Computed values

tetragonal KRuN [P4/nmm] by r²SCAN+rVV10 -> density 3.95 g/cc, crystal binding energy relative to isolated atoms 3.99 eV atom⁻¹, density of states at the Fermi level 0.369 per eV per atom
RbKPtC2 [P21/m] by r²SCAN+rVV10 -> density 4.68 g/cc, decomposition energy ΔE$_{d}$ (compound minus competing phases) 2 meV/atom, crystal binding energy relative to isolated atoms 4.79 eV atom⁻¹
monoclinic AgPt$_{2}$O$_{5}$ [C2/c] by r²SCAN -> density 9.95 g/cc, crystal binding energy relative to isolated atoms 3.89 eV atom⁻¹, density of states at the Fermi level 0.15 per eV per atom
orthorhombic GaOI [Pca2$_{1}$] by r²SCAN+D4 -> density 4.89 g/cc, decomposition energy ΔE$_{d}$ (compound minus competing phases) 45 meV/atom
BiB2O3F3 [P1] by r²SCAN -> density 5.36 g/cc, decomposition energy ΔE$_{d}$ (compound minus competing phases) 47 meV/atom, crystal binding energy relative to isolated atoms 5.40 eV atom⁻¹
triclinic Ag$_{2}$CoF$_{7}$ [P-1] by r²SCAN+U -> density 3.81 g/cc, decomposition energy ΔE$_{d}$ (compound minus competing phases) 59 meV/atom
Li6AsF3 [P-3] by r²SCAN -> density 2.44 g/cc, decomposition energy ΔE$_{d}$ (compound minus competing phases) 120 meV/atom, crystal binding energy relative to isolated atoms 3.61 eV atom⁻¹
RbAg3Se2 [C2/m] by r²SCAN -> density 6.24 g/cc, decomposition energy ΔE$_{d}$ (compound minus competing phases) -15 meV/atom, crystal binding energy relative to isolated atoms 2.92 eV atom⁻¹
NiSiSe [P213] by PBE -> density 5.87 g/cc, decomposition energy ΔE$_{d}$ (compound minus competing phases) 215 meV/atom, crystal binding energy relative to isolated atoms 4.27 eV atom⁻¹, density of states at the Fermi level 0.07 per eV per atom
LaCoNS [P63mc] by r²SCAN+rVV10 -> density 5.61 g/cc, decomposition energy ΔE$_{d}$ (compound minus competing phases) 138 meV/atom, crystal binding energy relative to isolated atoms 5.52 eV atom⁻¹
tetragonal NaZn$_{2}$InSe$_{4}$ [I-42m] by r²SCAN -> density 4.63 g/cc, decomposition energy ΔE$_{d}$ (compound minus competing phases) 52 meV/atom, crystal binding energy relative to isolated atoms 2.94 eV atom⁻¹
tetragonal Nb$_{5}$Ir$_{13}$Pd$_{2}$ [P4/mmm] by r²SCAN -> density 17.71 g/cc, decomposition energy ΔE$_{d}$ (compound minus competing phases) 23 meV/atom, crystal binding energy relative to isolated atoms 7.27 eV atom⁻¹, density of states at the Fermi level 0.38 per eV per atom
rhombohedral NbW$_{8}$Mn [R3m] by r²SCAN -> density 16.97 g/cc, decomposition energy ΔE$_{d}$ (compound minus competing phases) 71 meV/atom, crystal binding energy relative to isolated atoms 7.30 eV atom⁻¹, density of states at the Fermi level 0.42 per eV per atom
Li3RuCu3 [P-3] by r²SCAN -> density 4.99 g/cc, decomposition energy ΔE$_{d}$ (compound minus competing phases) 233 meV/atom, crystal binding energy relative to isolated atoms 3.04 eV atom⁻¹, density of states at the Fermi level 0.61 per eV per atom
tetragonal NaLa$_{2}$Sb$_{4}$ [P-4m2] by PBE -> density 5.60 g/cc, decomposition energy ΔE$_{d}$ (compound minus competing phases) 108 meV/atom, crystal binding energy relative to isolated atoms 3.63 eV atom⁻¹, density of states at the Fermi level 1.04 per eV per atom
tetragonal CaB$_{2}$S$_{4}$ [I-4] by r²SCAN -> density 2.53 g/cc, decomposition energy ΔE$_{d}$ (compound minus competing phases) 59 meV/atom, crystal binding energy relative to isolated atoms 4.75 eV atom⁻¹
tetragonal Pd$_{8}$In [I4/mmm] by PBE -> density 11.29 g/cc, decomposition energy ΔE$_{d}$ (compound minus competing phases) -13 meV/atom, crystal binding energy relative to isolated atoms 3.77 eV atom⁻¹, density of states at the Fermi level 1.27 per eV per atom
V2F9 [P1] by r²SCAN -> density 3.20 g/cc, decomposition energy ΔE$_{d}$ (compound minus competing phases) 15 meV/atom, crystal binding energy relative to isolated atoms 4.56 eV atom⁻¹
triclinic (H$_{3}$O)H$_{2}$SO$_{4}$(HSO$_{4}$)·H$_{2}$O [P1], non-spin-polarized by r²SCAN -> density 1.88 g/cc, crystal binding energy relative to isolated atoms 3.81 eV atom⁻¹
K2SrSnI6 [P21/m] by r²SCAN -> density 3.07 g/cc, crystal binding energy relative to isolated atoms 2.83 eV atom⁻¹
trigonal FeBO$_{3}$ [P-31c] by r²SCAN -> density 4.23 g/cc, decomposition energy ΔE$_{d}$ (compound minus competing phases) 29 meV/atom, crystal binding energy relative to isolated atoms 5.96 eV atom⁻¹; vs experiment: FeBO3 (trigonal, R-3c): density 4.28 g/cm³ (298 K, X-ray density)
GdIr3 [P63/mmc] by r²SCAN -> density 17.24 g/cc, decomposition energy ΔE$_{d}$ (compound minus competing phases) 7 meV/atom, crystal binding energy relative to isolated atoms 6.96 eV atom⁻¹, density of states at the Fermi level 0.76 per eV per atom
B2 CsF by r²SCAN -> density 5.25 g/cc, decomposition energy ΔE$_{d}$ (compound minus competing phases) 72 meV/atom, crystal binding energy relative to isolated atoms 3.56 eV atom⁻¹; vs experiment: CsF (Fm-3m): density 4.64 g/cm³ (single crystal), cohesive energy 3.6 eV per atom (from formation heats)
ScRh2Si [Fm-3m] by r²SCAN -> density 8.07 g/cc, decomposition energy ΔE$_{d}$ (compound minus competing phases) 94 meV/atom, crystal binding energy relative to isolated atoms 5.87 eV atom⁻¹, density of states at the Fermi level 0.50 per eV per atom
orthorhombic Rb$_{2}$KAu$_{7}$ [Cmmm] by r²SCAN -> density 9.70 g/cc, decomposition energy ΔE$_{d}$ (compound minus competing phases) -3 meV/atom, crystal binding energy relative to isolated atoms 2.95 eV atom⁻¹, density of states at the Fermi level 0.23 per eV per atom
monoclinic GeP [C2/m] by r²SCAN -> density 3.79 g/cc, decomposition energy ΔE$_{d}$ (compound minus competing phases) -13 meV/atom, crystal binding energy relative to isolated atoms 3.66 eV atom⁻¹; vs experiment: GeP (tetragonal high-pressure phase (distorted NaCl), quenched, I4mm): density 4.9 g/cm³ (X-ray density)
monoclinic Sr(N$_{3}$)$_{2}$ [P2$_{1}$/m] by r²SCAN -> density 2.85 g/cc, crystal binding energy relative to isolated atoms 4.58 eV atom⁻¹; vs experiment: Sr(N3)2 (Fddd): density 2.73 g/cm³
trigonal SnMoN$_{2}$S [P3m1] by r²SCAN -> density 5.87 g/cc, decomposition energy ΔE$_{d}$ (compound minus competing phases) 256 meV/atom, crystal binding energy relative to isolated atoms 4.49 eV atom⁻¹
monoclinic MgCoO$_{2}$ [C2/c] by r²SCAN+U -> density 5.04 g/cc
triclinic Cr$_{3}$O(SeO$_{3}$)$_{2}$F$_{5}$ [P1] by r²SCAN+rVV10 -> density 4.05 g/cc, decomposition energy ΔE$_{d}$ (compound minus competing phases) 91 meV/atom, crystal binding energy relative to isolated atoms 4.35 eV atom⁻¹
Tl2CuMoF6 [Fm-3m] by r²SCAN+U -> density 7.26 g/cc, decomposition energy ΔE$_{d}$ (compound minus competing phases) 85 meV/atom
tetragonal NaGdW$_{2}$O$_{8}$ [I-4] by r²SCAN -> density 7.25 g/cc, decomposition energy ΔE$_{d}$ (compound minus competing phases) -34 meV/atom, crystal binding energy relative to isolated atoms 6.37 eV atom⁻¹